DFT results

Calculations on a Ga atom (with a share of the trapped electrons; neighbours O at 1.94 and 1.94 Å; H at 1.76 Å; nearest metal In at 2.77 Å; 1.76 Å from the defect) at an O vacancy holding one H (charge -1; as H on metal; the missing O was bonded to 3 In and 1 Ga; nearest metals In at 2.1 Å, Ga at 2.2 Å, In at 2.5 Å, In at 2.7 Å and In at 3.7 Å) in amorphous In-Ga oxide (In:Ga = 3:1) with LAK ΔSCF on r2SCAN geometries (remark: not checked against measurements; a learned potential made the glass; it may ionize in a larger cell; metals trap two of the electrons, and in HSE06 such forms are almost never as stable as charge +1; without the cell's charged background, about 0.2 eV higher per unit of positive charge) yield a Ga 2p binding energy relative to the average for gallium in the defect-free film of -0.66 eV.
With r2SCAN ΔSCF, we obtain for Na on Ga's site in beta-Ga2O3 [C2/m] (charge -2, on the Ga site with 6 O at 1.94 to 2.07 Å, atom: Ga with 6 O at 1.87 to 2.13 Å, 3.0 Å from the defect) (remark: such values missed their lab check, which had only other elements) a Ga 2p BE shift referenced to the same crystallographic site in the pristine host of -0.96 eV, a ΔEB(Ga 2p) relative to the perfect-crystal Ga site average of -1.00 eV, an initial-state term of ΔEB(Ga 2p) (defective minus perfect crystal, same site) of -0.96 eV and a final-state contribution to the Ga 2p core-level shift relative to the same site in the perfect crystal of 0.00 eV.
With HSE06 ΔSCF on r2SCAN geometries, we obtain for a Ga atom (with a share of the trapped electrons; neighbours O at 1.89, 1.90 and 1.91 Å; nearest metal Ga at 2.37 Å; 2.28 Å from the defect) at interstitial H (charge -1; as a hydroxyl; nearest metals Ga at 2.3 Å, Ga at 2.6 Å, In at 2.9 Å, Ga at 2.9 Å and Zn at 3.0 Å) in amorphous InGaZnO4 (cooled at 270 K/ps) (remark: not checked against measurements; a learned potential made the glass; metals trap two of the electrons, and in HSE06 such forms are almost never as stable as charge +1; includes a lasting rearrangement of the glass; without the cell's charged background, about 0.2 eV higher per unit of positive charge) a Ga 2p binding energy relative to the average for gallium in the defect-free film of -0.01 eV.
With PBEsol ΔSCF on r2SCAN geometries, we obtain for antisite As on the Ga sublattice next to the H interstitial (As_Ga–Hᵢ) in ZB GaAs (charge -1, atom: Ga with 4 As at 2.41 to 2.48 Å, 4.5 Å from the defect) (remark: such values missed their lab check, which had only other elements; one k-point can split like atoms by about 0.3 eV) a Ga 2p BE shift vs. pristine crystal of -0.33 eV.
Calculations on a substitutional Ga impurity at the Si site next to a substitutional S impurity at the O site (Ga_Si–S_O) in α-quartz SiO₂ (charge -1, atom: Ga with 3 O at 1.80 to 1.82 Å and 1 S at 2.20 Å, part of the defect) with HSE06 ΔSCF on r2SCAN geometries (remark: such values missed their lab check, which had only other elements) yield a Ga 2p binding energy minus that of gallium substituting for silicon in charge state -1 of 0.00 eV.
With r2SCAN ΔSCF, we obtain for the nearest metal to an H on metal at interstitial H (charge -1) in amorphous mixed oxide of indium, gallium and zinc in the atomic proportions 2:2:1 (remark: not checked against measurements; a learned potential made the glass; without the cell's charged background, about 0.2 eV higher per unit of positive charge; some sites include a lasting rearrangement of the glass; most sites probably have a lower form) a Ga 2p XPS binding-energy shift from the element's average in the defect-free film (mean over 10 Ga-occupied sites) of -0.15 eV, a Ga 2p BE shift vs. the defect-free film's Ga mean (lowest of 10 Ga sites) of -0.44 eV, a maximum ΔEB(Ga 2p) over 10 Ga-occupied sites, referenced to the mean for Ga in the defect-free film of 0.32 eV, a ΔEB(Ga 2p) averaged over the 3 sites with a first coordination shell of 3 O and 1 H, measured from the mean Ga value in the film without defects of -0.04 eV, a ΔEB(Ga 2p) averaged over the 6 sites with a first coordination shell of 4 O and 1 H, measured from the mean Ga value in the film without defects of -0.15 eV and a Zn 2p XPS binding-energy shift from the element's average in the defect-free film (mean over 7 Zn-occupied sites) of 0.01 eV.
Calculations on a Ga atom (neighbours O at 1.82, 1.85, 1.89 and 2.02 Å; nearest metal Ga at 2.80 Å; 2.25 Å from the defect) at an O vacancy (charge +2; the missing O was bonded to 2 Ga and 1 Zn; nearest metals Zn at 2.2 Å, Ga at 2.3 Å, Ga at 2.6 Å, Zn at 3.3 Å and Zn at 3.5 Å) in amorphous In-Ga-Zn oxide (In:Ga:Zn = 1:2:1) with HSE06 ΔSCF on r2SCAN geometries (remark: not checked against measurements; a learned potential made the glass; without the cell's charged background, about 0.2 eV higher per unit of positive charge) yield a Ga 2p binding energy relative to the average for gallium in the defect-free film of 1.21 eV.
With HSE06 ΔSCF on r2SCAN geometries, we obtain for a Ga atom (with a share of the trapped electrons; neighbours O at 1.82, 1.86 and 1.90 Å; nearest metal In at 2.60 Å; 4.5 Å from the defect) at interstitial H (charge -1; as a hydroxyl; nearest metals Ga at 2.5 Å, In at 2.6 Å, In at 2.8 Å, In at 2.9 Å and In at 3.0 Å) in amorphous indium gallium oxide with an atomic In:Ga ratio of 1:1 (remark: not checked against measurements; a learned potential made the glass; metals trap two of the electrons, and in HSE06 such forms are almost never as stable as charge +1; includes a lasting rearrangement of the glass; without the cell's charged background, about 0.2 eV higher per unit of positive charge) a Ga 2p binding energy relative to the average for gallium in the defect-free film of -0.84 eV.
With HSE06 ΔSCF on r2SCAN geometries, we obtain for a Ga atom (with a share of the trapped electrons; neighbours O at 1.80, 1.86 and 1.96 Å; nearest metal Ga at 2.47 Å; 1.45 Å from the defect) at an O vacancy (charge 0; the missing O was bonded to 3 Ga; nearest metals Ga at 1.4 Å, Ga at 1.7 Å, Ga at 2.1 Å, Ga at 3.5 Å and Ga at 3.5 Å) in amorphous mixed oxide of indium, gallium and zinc in the atomic proportions 1:3:2 (remark: not checked against measurements; a learned potential made the glass) a Ga 2p binding energy relative to the average for gallium in the defect-free film of -0.62 eV.
With HSE06 ΔSCF on r2SCAN geometries, we obtain for a Ga atom (neighbours O at 1.81, 1.82, 1.87 and 1.87 Å; nearest metal In at 3.00 Å) in amorphous In-Ga-Zn oxide (In:Ga:Zn = 3:1:1) (defect-free, quenched sample 3) (remark: not checked against measurements; a learned potential made the glass) a Ga 2p binding energy relative to the average for gallium in the defect-free film of -0.07 eV.
Calculations on a Ga atom (with a share of the trapped electrons; neighbours O at 1.89, 1.90, 1.95 and 2.10 Å; nearest metal Ga at 2.38 Å; 1.45 Å from the defect) at an O vacancy holding one H (charge -1; as H on metal; the missing O was bonded to 2 Ga and 2 Zn; nearest metals Ga at 1.4 Å, Ga at 1.7 Å, Ga at 2.1 Å, Ga at 3.0 Å and Ga at 3.6 Å) in amorphous gallium zinc oxide with an atomic Ga:Zn ratio of 5:1 with r2SCAN ΔSCF (remark: not checked against measurements; a learned potential made the glass; metals trap two of the electrons, and in HSE06 such forms are almost never as stable as charge +1; without the cell's charged background, about 0.2 eV higher per unit of positive charge) yield a Ga 2p binding energy relative to the average for gallium in the defect-free film of -0.84 eV.
With r2SCAN ΔSCF, we obtain for a Ga atom (neighbours O at 1.82, 1.86 and 1.86 Å; H at 1.68 Å; nearest metal Zn at 2.91 Å; 1.68 Å from the defect) at an O vacancy holding one H (charge -1; as H on metal; the missing O was bonded to 3 Ga; nearest metals Ga at 1.9 Å, Ga at 1.9 Å, Ga at 2.3 Å, Zn at 3.2 Å and Ga at 3.3 Å) in amorphous gallium zinc oxide with an atomic Ga:Zn ratio of 2:1 (remark: not checked against measurements; a learned potential made the glass; metals trap two of the electrons, and in HSE06 such forms are almost never as stable as charge +1; without the cell's charged background, about 0.2 eV higher per unit of positive charge) a Ga 2p binding energy relative to the average for gallium in the defect-free film of -0.14 eV.
Calculations on a Ga atom (neighbours O at 1.80, 1.83, 1.93 and 1.96 Å; nearest metal Ga at 2.91 Å; 2.04 Å from the defect) at an O vacancy (charge +2; the missing O was bonded to 3 Ga; nearest metals Ga at 2.0 Å, Ga at 2.2 Å, Ga at 2.3 Å, Ga at 3.2 Å and Ga at 3.9 Å) in amorphous indium gallium oxide with an atomic In:Ga ratio of 1:5 with r2SCAN ΔSCF (remark: not checked against measurements; a learned potential made the glass; without the cell's charged background, about 0.2 eV higher per unit of positive charge) yield a Ga 2p binding energy relative to the average for gallium in the defect-free film of 0.63 eV.
With r2SCAN ΔSCF on HSE06 geometries, we obtain for a Ga atom (bonded to 4 O at 1.83 to 1.87 Å; 5.4 Å into the β-Ga2O3 from the interface) in a stack of a-SiO₂/β-Ga₂O₃(010) (remark: atoms' shifts narrowly missed their lab check; one small model of the interface) a Ga 2p core-level shift (CLS) referenced to the mean binding energy within the β-phase Ga₂O₃ of -0.07 eV.
With r2SCAN ΔSCF on HSE06 geometries, we obtain for a Ga atom (bonded to 1 H at 1.61 Å and 3 N at 1.95 to 1.97 Å; 0.6 Å into the GaN from the interface at the Ga face (0001) of GaN) in a stack of GaN with Si₃N₄ films on its polar faces (remark: atoms' shifts narrowly missed their lab check; one small model of the interface) a Ga 2p binding energy shift relative to the average inside the GaN layer of -0.05 eV.
Calculations on a Ga atom (with a share of the trapped electrons; neighbours O at 1.88, 1.89, 1.96 and 2.02 Å; nearest metal In at 2.63 Å; 1.99 Å from the defect) at an O vacancy (charge 0; the missing O was bonded to 1 In and 2 Ga; nearest metals In at 1.4 Å, Ga at 2.0 Å, Ga at 2.5 Å, Zn at 3.5 Å and Ga at 3.5 Å) in amorphous mixed oxide of indium, gallium and zinc in the atomic proportions 2:3:1 with HSE06 ΔSCF on r2SCAN geometries (remark: not checked against measurements; a learned potential made the glass) yield a Ga 2p binding energy relative to the average for gallium in the defect-free film of -0.78 eV.
Calculations on a Ga atom (with a share of the trapped electrons; neighbours O at 1.87, 1.87 and 1.97 Å; nearest metal Zn at 2.55 Å; 1.53 Å from the defect) at an O vacancy (charge 0; the missing O was bonded to 1 In, 1 Ga and 1 Zn; nearest metals Ga at 1.5 Å, Zn at 1.6 Å, In at 2.2 Å, Zn at 3.3 Å and Zn at 3.4 Å) in amorphous mixed oxide of indium, gallium and zinc in the atomic proportions 2:1:2 with r2SCAN ΔSCF (remark: not checked against measurements; a learned potential made the glass) yield a Ga 2p binding energy relative to the average for gallium in the defect-free film of -0.38 eV.
Calculations on a Ga atom (bonded to 1 H at 1.84 Å and 4 N at 1.98 to 2.04 Å; bonded to the added H; 4.2 Å into the Al0.25Ga0.75N from the interface at the Ga face (0001) of GaN) (the higher in binding energy of 2 such) at interstitial H (charge -1; 4.8 Å into the Al0.25Ga0.75N from the interface at the Ga face (0001) of GaN) in a stack of Al₀.₂₅Ga₀.₇₅N/GaN(0001) with the Al₀.₂₅Ga₀.₇₅N coherently strained to the substrate with PBEsol ΔSCF on HSE06 geometries (remark: atoms' shifts narrowly missed their lab check; one small model of the interface; the alloy is an ordered stand-in) yield a ΔBE (Ga 2p, same atom, with defect minus without) of -0.67 eV, an initial-state contribution to the Ga 2p core-level shift relative to the same atom without the defect of -0.68 eV and a Ga 2p ΔBE, final-state part (with defect minus without, same atom) of 0.01 eV.
Calculations on a Ga atom (with a share of the trapped electrons; neighbours O at 1.87, 1.90 and 1.98 Å; nearest metal In at 2.75 Å; 1.54 Å from the defect) at an O vacancy (charge 0; the missing O was bonded to 1 In, 1 Ga and 1 Zn; nearest metals Ga at 1.5 Å, In at 1.7 Å, Zn at 2.0 Å, Ga at 3.1 Å and Zn at 3.5 Å) in amorphous mixed oxide of indium, gallium and zinc in the atomic proportions 2:1:1 with r2SCAN ΔSCF (remark: not checked against measurements; a learned potential made the glass) yield a Ga 2p binding energy relative to the average for gallium in the defect-free film of 0.07 eV.